First-principles data

1. Be5F10P4 (space group P-4m2, tetragonal): r2SCAN+rVV10 magnetic moment 0.00 μ_B/atom